Mo1 S1 Se1 (Pm); PBE+D3(BJ); density 6.168 g/cm³; mean distance to the nearest neighbour 2.441 Å; mean distance from S to its 3 nearest neighbours 2.400 Å; mean distance from Se to its 3 nearest neighbours 2.527 Å
ordered Sn₀.₃₇₅Si₀.₁₂₅Ge₀.₅ (P4̄3m); r²SCAN; density 5.249 g/cm³; mean distance to the nearest neighbour 2.523 Å; lattice constant a 5.976 Å; mean distance from Si to its 4 nearest neighbours 2.455 Å; mean distance from Sn to its 4 nearest neighbours 2.635 Å
ordered FeTe₀.₅Se₁.₅ (Pm); r²SCAN; density 7.457 g/cm³; mean distance to the nearest neighbour 2.396 Å; lattice constant a 4.912 Å; lattice constant b 3.667 Å; lattice constant c 5.890 Å; β of the conventional cell 91.45 °
Ti2NbVO8 (P1); PBEsol; density 4.809 g/cm³; mean distance to the nearest neighbour 1.921 Å; lattice constant a 4.630 Å; lattice constant b 5.493 Å; lattice constant c 5.497 Å; mean distance from V to its 6 nearest neighbours 1.962 Å
Al2 As1 In2 P3 (Cm); r²SCAN; density 3.983 g/cm³; mean distance to the nearest neighbour 2.432 Å; lattice constant a 13.42 Å; lattice constant b 4.047 Å; lattice constant c 7.040 Å; β of the conventional cell 100.0 °
Zn6AsP2Br3 (P2); PBEsol; density 4.991 g/cm³; mean distance to the nearest neighbour 2.364 Å; lattice constant a 6.916 Å; lattice constant b 4.003 Å; lattice constant c 9.240 Å; β of the conventional cell 90.65 °
Zn3Cd2HgS6 (P1); r²SCAN; density 5.029 g/cm³; mean distance to the nearest neighbour 2.386 Å; lattice constant a 6.513 Å; lattice constant b 6.901 Å; lattice constant c 6.904 Å; mean distance from Hg to its 4 nearest neighbours 2.555 Å
Pd1 Pt3 Si1 Sn3 Ti4 (R3m); r²SCAN; density 9.233 g/cm³; mean distance to the nearest neighbour 2.601 Å; lattice constant a 8.633 Å; lattice constant c 10.59 Å; mean distance from Sn to its 4 nearest neighbours 2.685 Å; mean distance from Si to its 4 nearest neighbours 2.531 Å
Hg3Zn3Te5Se (P31m); PBEsol; density 6.944 g/cm³; mean distance to the nearest neighbour 2.631 Å; lattice constant a 7.589 Å; lattice constant c 7.264 Å; mean distance from Se to its 4 nearest neighbours 2.547 Å; mean distance from Te to its 4 nearest neighbours 2.734 Å
ordered AlP₀.₇₅As₀.₂₅ (Cm); PBEsol; density 2.723 g/cm³; mean distance to the nearest neighbour 2.376 Å; lattice constant a 12.94 Å; lattice constant b 3.904 Å; lattice constant c 6.760 Å; β of the conventional cell 100.0 °
Mo1 Nb1 Se8 Ta1 W1 (Pmm2); rev-vdW-DF2; density 7.707 g/cm³; mean distance to the nearest neighbour 2.570 Å; lattice constant a 3.374 Å; lattice constant b 12.93 Å; lattice constant c 5.854 Å; mean distance from W to its 6 nearest neighbours 2.556 Å
Ge1 Mg4 N8 Si1 Sn2 (P1); PBEsol; density 4.531 g/cm³; mean distance to the nearest neighbour 1.928 Å; lattice constant a 5.284 Å; lattice constant b 5.621 Å; lattice constant c 6.754 Å; mean distance from Ge to its 4 nearest neighbours 1.890 Å
C2 Nb1 V1 (P6̄); PBEsol; density 6.313 g/cm³; mean distance to the nearest neighbour 2.037 Å; lattice constant a 5.141 Å; lattice constant c 5.787 Å; mean distance from Nb to its 6 nearest neighbours 2.184 Å
Pb2ZrTiO6 (I4/m); PBE; density 8.030 g/cm³; mean distance to the nearest neighbour 2.136 Å; lattice constant a 5.726 Å; lattice constant c 8.194 Å; mean distance from Pb to its 12 nearest neighbours 2.880 Å
Li2 Nb1 O6 Ta1 (R3); PBEsol; density 6.062 g/cm³; mean distance to the nearest neighbour 1.931 Å; lattice constant a 5.138 Å; lattice constant c 13.79 Å; mean distance from Nb to its 6 nearest neighbours 1.992 Å; mean distance from Ta to its 6 nearest neighbours 1.994 Å
SnCSi10 (C222); PBEsol; density 3.022 g/cm³; mean distance to the nearest neighbour 2.197 Å; lattice constant a 5.352 Å; lattice constant b 15.75 Å; lattice constant c 5.363 Å; mean distance from C to its 4 nearest neighbours 1.959 Å
Hf1 O8 Ti1 V1 Zr1 (Pm); PBEsol; density 3.777 g/cm³; mean distance to the nearest neighbour 1.865 Å; lattice constant a 6.167 Å; lattice constant b 3.833 Å; lattice constant c 9.240 Å; β of the conventional cell 92.10 °
Cu4Mn2SnPtS8 (Amm2); PBEsol; density 5.244 g/cm³; mean distance to the nearest neighbour 2.255 Å; lattice constant a 7.485 Å; lattice constant b 7.499 Å; lattice constant c 10.54 Å; mean distance from Sn to its 4 nearest neighbours 2.448 Å
Li2 Na3 O6 Re1 (C2); PBEsol; density 4.695 g/cm³; mean distance to the nearest neighbour 2.016 Å; lattice constant a 5.393 Å; lattice constant b 9.461 Å; lattice constant c 5.532 Å; β of the conventional cell 113.8 °
Al2 As4 In4 P1 Sb1 (P1); PBEsol; density 5.000 g/cm³; mean distance to the nearest neighbour 2.496 Å; lattice constant a 6.955 Å; lattice constant b 7.283 Å; lattice constant c 7.293 Å; mean distance from In to its 4 nearest neighbours 2.642 Å
ZnAl₂O₄ spinel; PBEsol; density 4.587 g/cm³; mean distance to the nearest neighbour 1.923 Å; lattice constant a 8.098 Å; mean distance from Zn to its 4 nearest neighbours 1.949 Å [experiment: density 4.6 g/cm³ (gahnite, specific gravity), a = 8.062 Å (spinel)]
C9 Ge5 Si1 Sn3 (P31m); PBEsol; density 6.028 g/cm³; mean distance to the nearest neighbour 1.984 Å; lattice constant a 5.766 Å; lattice constant c 8.185 Å; mean distance from Si to its 4 nearest neighbours 1.933 Å; mean distance from Ge to its 4 nearest neighbours 2.021 Å
LaSc3Ge4Si4 (C222); PBE; density 4.718 g/cm³; mean distance to the nearest neighbour 2.570 Å; lattice constant a 5.395 Å; lattice constant b 16.38 Å; lattice constant c 5.391 Å; mean distance from La to its 12 nearest neighbours 3.212 Å
ordered K₄Sb₀.₅P₂.₅ (Amm2); PBE; density 2.147 g/cm³; mean distance to the nearest neighbour 2.941 Å; lattice constant a 15.36 Å; lattice constant b 5.045 Å; lattice constant c 11.76 Å; mean distance from Sb to its nearest neighbour 2.526 Å
InGa3N4 (P-43m); PBE; density 6.193 g/cm³; mean distance to the nearest neighbour 2.006 Å; lattice constant a 4.671 Å; mean distance from Ga to its 4 nearest neighbours 1.988 Å; mean distance from In to its 4 nearest neighbours 2.135 Å
Al2 Ga2 Sr1 (I4/mmm); PBE; density 4.300 g/cm³; mean distance to the nearest neighbour 2.775 Å; lattice constant a 4.404 Å; lattice constant c 11.19 Å; mean distance from Al to its 4 nearest neighbours 2.668 Å; mean distance from Ga to its 4 nearest neighbours 2.647 Å
Mo1 O11 Ta1 V1 W1 (R3m); PBE+D3(BJ); density 5.092 g/cm³; mean distance to the nearest neighbour 1.788 Å; lattice constant a 5.561 Å; lattice constant c 25.12 Å; mean distance from Mo to its 4 nearest neighbours 1.770 Å; mean distance from W to its 4 nearest neighbours 1.793 Å
Bi1 Ge2 Sb1 Se1 Te4 (Cm); PBEsol; density 6.581 g/cm³; mean distance to the nearest neighbour 2.800 Å; lattice constant a 13.43 Å; lattice constant b 5.940 Å; lattice constant c 9.508 Å; β of the conventional cell 134.9 °
L10 CuPd (P4/mmm); PBE; density 10.32 g/cm³; mean distance to the nearest neighbour 2.609 Å; mean distance from Pd to its 12 nearest neighbours 2.743 Å; mean distance from Cu to its 12 nearest neighbours 2.743 Å
Cu2 La1 Pt3 (Cmmm); r²SCAN; density 13.55 g/cm³; mean distance to the nearest neighbour 2.679 Å; lattice constant a 5.124 Å; lattice constant b 9.390 Å; lattice constant c 4.336 Å; mean distance from Cu to its 6 nearest neighbours 2.597 Å
Cd3 Mg3 Se1 Te5 (Cm); PBE; density 4.567 g/cm³; mean distance to the nearest neighbour 2.748 Å; lattice constant a 7.935 Å; lattice constant b 13.77 Å; lattice constant c 7.504 Å; β of the conventional cell 90.06 °
Ba1 O12 Sr1 Te4 (Amm2); r²SCAN; density 5.936 g/cm³; mean distance to the nearest neighbour 2.004 Å; lattice constant a 7.355 Å; lattice constant b 5.577 Å; lattice constant c 12.65 Å; mean distance from Ba to its 10 nearest neighbours 2.965 Å